Calculated properties

compound, space group, method, electron effective mass m* [m_0]
Li2SnF6, P-31m, DFT-PBE, 0.82
GaAl2B2N5, R3m, DFT-r2SCAN, 0.40